First-principles data

1. Ag6 Al1 Co1 (P4/mmm, tetragonal), +2.25% (001) biaxial strain: r2SCAN net magnetic moment μ 0.00 μB per atom
2. Co4 Nb1 Pt1 (F-43m, cubic), +1.5% (001) biaxial strain: r2SCAN net magnetic moment μ 1.11 μB per atom
3. Fe2 Ni1 Pd1 Pt2 (P4mm, tetragonal): SCAN+rVV10 net magnetic moment μ 1.37 μB per atom
4. CuCl2 (P21/c): PBEsol+SOC net magnetic moment μ 0.33 μB per atom
5. Cr1 Rh3 (Pm-3m, cubic), -1% (001) biaxial strain: r2SCAN net magnetic moment μ 0.43 μB per atom
6. ReNCl (P4/nmm): PBEsol+SOC (remark: doubtful) net magnetic moment μ 0.02 μB per atom
7. Al1 Fe2 Ga1 Ni12 (I4/mmm, tetragonal): r2SCAN net magnetic moment μ 0.77 μB per atom
8. Fe1 Ge3 Mn2 (Cmmm, orthorhombic): HSE06 net magnetic moment μ 1.63 μB per atom
9. 1T-VTe2 (P-3m1), -0.5% uniaxial strain along [0001]: LDA net magnetic moment μ 0.16 μB per atom
10. Cr1 K1 O6 Os1 (P312, trigonal): SCAN net magnetic moment μ 0.33 μB per atom
11. NpBr3 (P63/m), +0.8% biaxial strain in the (0001) plane: PBEsol+U+SOC net magnetic moment μ 0.91 μB per atom
12. Pt4CoNi (P4/nmm): PBEsol net magnetic moment μ 0.68 μB per atom
13. Fe1 Lu2 O4 (I4/mmm, tetragonal): r2SCAN net magnetic moment μ 0.47 μB per atom
14. FeCoSi (P63/mmc): mBEEF net magnetic moment μ 1.01 μB per atom
15. In1 Ni4 (Imma, orthorhombic): LDA net magnetic moment μ 0.15 μB per atom
16. Ta2W3Co4 (P-3m1), on the lattice of Ta2W3Mo4: HISS net magnetic moment μ 0.95 μB per atom